Simulation summary

Crystal	Space group	System	Theory	Remark	Result
TiTaRu2	P2/m	on the lattice of TiTaAl2	PBEsol	-	mean density of states in a window of roughly ±0.2 eV centred on E$_F$ 1.137 states/eV per atom; mean Fermi speed 3.008 10⁵ m/s
Hf3NbN4	Cmmm	-	optB88-vdW	-	mean density of states in a window of roughly ±0.2 eV centred on E$_F$ 0.361 states/eV per atom
SnCd$_2$SeTe$_2$	#44	-	PBE	-	mean density of states in a window of roughly ±0.2 eV centred on E$_F$ 0.258 states/eV per atom
Heusler Ni$_2$CuSn	-	-	SCAN	-	mean density of states in a window of roughly ±0.2 eV centred on E$_F$ 0.544 states/eV per atom; mean Fermi speed 6.290 10⁵ m/s
HfTiN	#31	+2.4% equibiaxial strain in (010)	PBE	-	mean density of states in a window of roughly ±0.2 eV centred on E$_F$ 0.477 states/eV per atom
Cd$_3$B$_2$Sn$_3$C$_2$	#187	-	r²SCAN	-	mean density of states in a window of roughly ±0.2 eV centred on E$_F$ 0.219 states/eV per atom
SnSb (tin antimonide)	#191	P = 1.5 GPa	PBEsol	-	mean density of states in a window of roughly ±0.2 eV centred on E$_F$ 0.497 states/eV per atom; mean Fermi speed 13.81 10⁵ m/s
YNi$_2$P$_2$C	#139	-	PBE	-	mean density of states in a window of roughly ±0.2 eV centred on E$_F$ 0.509 states/eV per atom; Drude plasma energy ħω_p averaged over directions 4.430 eV; Drude plasma frequency for light polarized in the basal plane 4.596 eV; c-axis Drude plasma frequency 4.079 eV; directionally averaged resistivity–mean free path product 11.77 10⁻¹⁶ Ω m²; ab-plane ρ × λ 11.53 10⁻¹⁶ Ω m²
CoPtAl	P3m1	on the lattice of CoPtNi	PW91	-	mean density of states in a window of roughly ±0.2 eV centred on E$_F$ 0.693 states/eV per atom; mean Fermi speed 4.014 10⁵ m/s
TiTaC$_2$	#166	-	PBE	-	mean density of states in a window of roughly ±0.2 eV centred on E$_F$ 0.305 states/eV per atom; mean Fermi speed 6.622 10⁵ m/s; Drude plasma energy ħω_p averaged over directions 6.088 eV; Drude plasma frequency for light polarized in the basal plane 6.035 eV; c-axis Drude plasma frequency 6.195 eV; directionally averaged resistivity–mean free path product 9.545 10⁻¹⁶ Ω m²
VReSe$_4$	#187	-	LDA	-	mean density of states in a window of roughly ±0.2 eV centred on E$_F$ 0.944 states/eV per atom; spin polarization P close to the Fermi level 6.63 %; max. atomic spin moment m$_s$ 0.219 μ_B
TiP (titanium phosphide)	#225	-	WC	-	mean density of states in a window of roughly ±0.2 eV centred on E$_F$ 0.659 states/eV per atom; mean Fermi speed 5.039 10⁵ m/s
Hf$_2$Nb$_3$N$_5$	#166	P = 20 GPa	PBE	-	mean density of states in a window of roughly ±0.2 eV centred on E$_F$ 0.373 states/eV per atom
WAs$_2$ (tungsten diarsenide)	#139	-	LDA (VWN)	-	mean density of states in a window of roughly ±0.2 eV centred on E$_F$ 0.651 states/eV per atom; mean Fermi speed 5.684 10⁵ m/s
HgIn	#166	-	PBE+D4	-	mean density of states in a window of roughly ±0.2 eV centred on E$_F$ 0.440 states/eV per atom; mean Fermi speed 11.95 10⁵ m/s
PtTi$_3$Si$_4$	#38	with the lattice vectors of PtNi$_3$Si$_4$	PBEsol	-	mean density of states in a window of roughly ±0.2 eV centred on E$_F$ 0.619 states/eV per atom
ordered MnS$_{0.5}$Te$_{0.5}$	#166	[0001] axis strained uniaxially by +2.4%	PBE	doubtful	mean density of states in a window of roughly ±0.2 eV centred on E$_F$ 0.252 states/eV per atom
PrFe$_2$GaBi	#107	with the lattice vectors of PrFe$_2$GaSb	LDA	doubtful	mean density of states in a window of roughly ±0.2 eV centred on E$_F$ 1.032 states/eV per atom
Cu2AsCl	P3m1	-	revPBE	-	mean density of states in a window of roughly ±0.2 eV centred on E$_F$ 0.377 states/eV per atom; mean Fermi speed 4.937 10⁵ m/s
W$_4$VN$_5$	#87	P = 1.5 GPa	PBEsol	doubtful	mean density of states in a window of roughly ±0.2 eV centred on E$_F$ 0.540 states/eV per atom; max. atomic spin moment m$_s$ 1.727 μ_B
Li$_2$H	#164	-	LDA	-	mean density of states in a window of roughly ±0.2 eV centred on E$_F$ 0.203 states/eV per atom; mean Fermi speed 6.093 10⁵ m/s
CoNiGeSi	#4	-	PBE	-	mean density of states in a window of roughly ±0.2 eV centred on E$_F$ 0.443 states/eV per atom
Ag (silver)	#166	-	PBEsol	-	mean density of states in a window of roughly ±0.2 eV centred on E$_F$ 0.274 states/eV per atom; mean Fermi speed 13.20 10⁵ m/s
Pt3Zn3Ge2	R3m	-	PBEsol	-	mean density of states in a window of roughly ±0.2 eV centred on E$_F$ 0.389 states/eV per atom
ordered InP$_{0.2}$As$_{0.4}$Sb$_{0.4}$	#160	(0001) plane strained biaxially by +3%, remaining dimensions unchanged	PBE	doubtful	mean density of states in a window of roughly ±0.2 eV centred on E$_F$ 0.055 states/eV per atom
BaSnN$_3$	#221	-	LDA	-	mean density of states in a window of roughly ±0.2 eV centred on E$_F$ 1.059 states/eV per atom
Ti	Im-3m	-	optB86b-vdW	-	mean density of states in a window of roughly ±0.2 eV centred on E$_F$ 2.203 states/eV per atom; mean Fermi speed 3.064 10⁵ m/s
SnSi$_3$CGe$_3$	#6	+2% equibiaxial strain in (001)	r²SCAN	-	mean density of states in a window of roughly ±0.2 eV centred on E$_F$ 0.114 states/eV per atom; ΔE vs. the undeformed cell 8.220 meV/atom; average in-plane stress (σ$_{xx}$ + σ$_{yy}$)/2 (tensile > 0) 3.296 GPa
K2NiF4-type Sr$_2$CrO$_4$	-	-	r²SCAN	-	mean density of states in a window of roughly ±0.2 eV centred on E$_F$ 0.373 states/eV per atom; spin polarization P close to the Fermi level 100 %; max. atomic spin moment m$_s$ 1.643 μ_B
CaTiCd4Sb4	P2/m	+2.4% strain applied along the [010] axis	PBE	-	mean density of states in a window of roughly ±0.2 eV centred on E$_F$ 0.406 states/eV per atom; spin polarization P close to the Fermi level 69.25 %; max. atomic spin moment m$_s$ 1.782 μ_B
NbOTe	#31	P = 10 GPa	rSCAN	-	mean density of states in a window of roughly ±0.2 eV centred on E$_F$ 0.555 states/eV per atom
TaNbC	#156	-	optB88-vdW	-	mean density of states in a window of roughly ±0.2 eV centred on E$_F$ 0.307 states/eV per atom; mean Fermi speed 3.380 10⁵ m/s